Simulation summary

Within DFT-r2SCAN, cubic SnSr6GeO2 in Fm-3m, #225 is found to have a formation energy from the elements of -1.64 eV per atom.